Computed values

YMgInGe2 in P3m1 was studied in r2SCAN, where its reflectance (λ = 450 nm) equals 54 %, its reflectance (λ = 550 nm) equals 47 %, its reflectance (λ = 633 nm) equals 51 % and its reflectance (λ = 650 nm) equals 51 %.
ScZrPd2 in P4/mmm was studied in r2SCAN, where its reflectance (λ = 450 nm) equals 24 %, its reflectance (λ = 550 nm) equals 46 %, its reflectance (λ = 633 nm) equals 66 % and its reflectance (λ = 650 nm) equals 67 %.
Within r2SCAN, orthorhombic IrSnY in Pnma, orthorhombic is found to have a reflectance (λ = 450 nm) of 46 %, a reflectance (λ = 550 nm) of 43 %, a reflectance (λ = 633 nm) of 42 % and a reflectance (λ = 650 nm) of 43 %.
tetragonal InLa₂Y in I4/mmm, tetragonal was studied in r2SCAN, where its reflectance (λ = 450 nm) equals 64 %, its reflectance (λ = 550 nm) equals 63 %, its reflectance (λ = 633 nm) equals 62 % and its reflectance (λ = 650 nm) equals 62 %.
Within r2SCAN, Mg4Pd7Si6 in Im-3m is found to have a reflectance (λ = 450 nm) of 58 %, a reflectance (λ = 550 nm) of 66 %, a reflectance (λ = 633 nm) of 67 % and a reflectance (λ = 650 nm) of 66 %.
tetragonal AsLaORu in P4/nmm, tetragonal was studied in r2SCAN, where its reflectance (λ = 450 nm) equals 36 %, its reflectance (λ = 550 nm) equals 42 %, its reflectance (λ = 633 nm) equals 50 % and its reflectance (λ = 650 nm) equals 48 %.
TaV2Mo2 in R-3m was studied in r2SCAN, where its reflectance (λ = 450 nm) equals 56 %, its reflectance (λ = 550 nm) equals 60 %, its reflectance (λ = 633 nm) equals 61 % and its reflectance (λ = 650 nm) equals 61 %.
Ta5B6 in Cmmm was studied in r2SCAN, where its reflectance (λ = 450 nm) equals 47 %, its reflectance (λ = 550 nm) equals 52 %, its reflectance (λ = 633 nm) equals 57 % and its reflectance (λ = 650 nm) equals 57 %.
tetragonal Hf₂NNiZn in P4/nmm, tetragonal was studied in r2SCAN, where its reflectance (λ = 450 nm) equals 48 %, its reflectance (λ = 550 nm) equals 59 %, its reflectance (λ = 633 nm) equals 59 % and its reflectance (λ = 650 nm) equals 59 %.
BaSrPtAu in P3m1 was studied in r2SCAN, where its reflectance (λ = 450 nm) equals 24 %, its reflectance (λ = 550 nm) equals 38 %, its reflectance (λ = 633 nm) equals 48 % and its reflectance (λ = 650 nm) equals 49 %.
Within r2SCAN, tetragonal AlCNbTi₂ in P4/mmm, tetragonal is found to have a reflectance (λ = 450 nm) of 55 %, a reflectance (λ = 550 nm) of 50 %, a reflectance (λ = 633 nm) of 44 % and a reflectance (λ = 650 nm) of 43 %.
tetragonal AuCr₂V₃ in P4/mmm, tetragonal was studied in r2SCAN, where its reflectance (λ = 450 nm) equals 59 %, its reflectance (λ = 550 nm) equals 55 %, its reflectance (λ = 633 nm) equals 54 % and its reflectance (λ = 650 nm) equals 55 %.
LaY2Al in Immm was studied in r2SCAN, where its reflectance (λ = 450 nm) equals 57 %, its reflectance (λ = 550 nm) equals 57 %, its reflectance (λ = 633 nm) equals 57 % and its reflectance (λ = 650 nm) equals 57 %.
hexagonal C₃Nb₄Zn in P6₃/mmc, hexagonal was studied in r2SCAN, where its reflectance (λ = 450 nm) equals 58 %, its reflectance (λ = 550 nm) equals 59 %, its reflectance (λ = 633 nm) equals 55 % and its reflectance (λ = 650 nm) equals 54 %.
tetragonal Sc₃Zn₂ in P4/mmm, tetragonal was studied in r2SCAN, where its reflectance (λ = 450 nm) equals 46 %, its reflectance (λ = 550 nm) equals 47 %, its reflectance (λ = 633 nm) equals 49 % and its reflectance (λ = 650 nm) equals 49 %.
orthorhombic AgScSi in Pnma, orthorhombic was studied in r2SCAN, where its reflectance (λ = 450 nm) equals 48 %, its reflectance (λ = 550 nm) equals 53 %, its reflectance (λ = 633 nm) equals 57 % and its reflectance (λ = 650 nm) equals 57 %.
Within r2SCAN, tetragonal Ag₃Ba₂Ga₄Mg in P-4m2, tetragonal is found to have a reflectance (λ = 450 nm) of 46 %, a reflectance (λ = 550 nm) of 64 %, a reflectance (λ = 633 nm) of 68 % and a reflectance (λ = 650 nm) of 69 %.
Within r2SCAN, monoclinic AuCuLa₂Rh in P2₁/m, monoclinic is found to have a reflectance (λ = 450 nm) of 50 %, a reflectance (λ = 550 nm) of 52 %, a reflectance (λ = 633 nm) of 53 % and a reflectance (λ = 650 nm) of 53 %.
Within r2SCAN, rhombohedral GeLa₂Ru₃ in R-3m, rhombohedral is found to have a reflectance (λ = 450 nm) of 51 %, a reflectance (λ = 550 nm) of 54 %, a reflectance (λ = 633 nm) of 59 % and a reflectance (λ = 650 nm) of 60 %.
Within r2SCAN, tetragonal MgPd₉Y₂ in P4/mmm, tetragonal is found to have a reflectance (λ = 450 nm) of 58 %, a reflectance (λ = 550 nm) of 51 %, a reflectance (λ = 633 nm) of 43 % and a reflectance (λ = 650 nm) of 43 %.
orthorhombic BiMg₅Y₆ in Immm, orthorhombic was studied in r2SCAN, where its reflectance (λ = 450 nm) equals 54 %, its reflectance (λ = 550 nm) equals 54 %, its reflectance (λ = 633 nm) equals 57 % and its reflectance (λ = 650 nm) equals 58 %.
Within r2SCAN, orthorhombic Ga₈Ni₃Sr₃ in Immm, orthorhombic is found to have a reflectance (λ = 450 nm) of 50 %, a reflectance (λ = 550 nm) of 53 %, a reflectance (λ = 633 nm) of 57 % and a reflectance (λ = 650 nm) of 57 %.
Within r2SCAN, orthorhombic Hf₃Pd₄Zn₄ in Immm, orthorhombic is found to have a reflectance (λ = 450 nm) of 47 %, a reflectance (λ = 550 nm) of 55 %, a reflectance (λ = 633 nm) of 59 % and a reflectance (λ = 650 nm) of 59 %.
orthorhombic Rh₂Sc₇Se₂ in Imm2, orthorhombic was studied in r2SCAN, where its reflectance (λ = 450 nm) equals 35 %, its reflectance (λ = 550 nm) equals 40 %, its reflectance (λ = 633 nm) equals 47 % and its reflectance (λ = 650 nm) equals 49 %.